Computed values

RhPSe (R3) / HSE06 / computed E$_{gap}$: 1.79 eV